Computed values

r2SCAN with half a core hole run on low-density amorphous InGaZnO4 (4.75 g/cm³), O atom (neighbours Ga at 1.85 Å (which has 4 O), Zn at 2.00 Å (4 O), In at 2.11 Å (5 O)), pristine structure from quench run 1, 1 eV line broadening, absolute energy scale set by the measured peak of ZnO (remark: such values missed their lab check; a learned potential made the glass) finished: photon energy at which the O K-edge absorption cross section first reaches 0.25 Mb = 531.56 eV, absorption-weighted mean photon energy ⟨E⟩ at the O K edge from 528 to 548 eV = 538.68 eV, X-ray absorption peak energy E_p (O K edge, 1st of 3 peaks) = 534.0 eV, energy position of oxygen K-edge XANES peak 2 of 3 = 536.9 eV, position of the 3rd of 3 oxygen K-edge X-ray absorption peaks = 538.7 eV